Simulation summary

1. Li2AgBiS4 (I-42m): r2SCAN+D4 hole effective mass (harmonic mean over directions) 0.777 mₑ
2. rhombohedral Sb (R-3m), -1.5% equibiaxial strain in (10-10): r2SCAN+SOC mean density of states in a window of roughly ±0.2 eV centred on EF 0.056 states/eV per atom
3. Ir2PdAl3 (P4/mmm): DFT-PBEsol ρ0λ within the basal plane 20.16 10⁻¹⁶ Ω m², ρλ along the c-axis 13.29 10⁻¹⁶ Ω m², VRH Poisson's ratio 0.293, speed of sound (longitudinal, polycrystalline) 5.506 km/s, shear sound speed (polycrystalline) 2.980 km/s, Debye temperature ΘD from the average sound velocity 414.3 K
4. NaAu (Cmcm): DFT (r2SCAN) formation enthalpy -0.31 eV per atom
5. β-Ge3N4 (P63/m), -3% biaxial strain in the (10-10) plane, other dimensions held: hybrid DFT (HSE06) theoretical band gap 4.30 eV
6. TiRuNi2 (P4/mmm): MACE-MPA-0 (machine-learned potential) arithmetic mean of the Voigt and Reuss shear moduli 88.84 GPa, E_VRH 230.8 GPa, elastic stiffness coefficient c11 256.5 GPa, elastic stiffness coefficient c12 174.4 GPa, elastic stiffness coefficient c13 148.2 GPa, elastic stiffness coefficient c33 267.7 GPa
7. TiPt2Se6 (P-3m1), at 8 GPa: HISS mean density of states in a window of roughly ±0.2 eV centred on EF 0.129 states/eV per atom
8. Cd2Si2PAs3 (C2): DFT-PBEsol V/N 22.9 Å³ per atom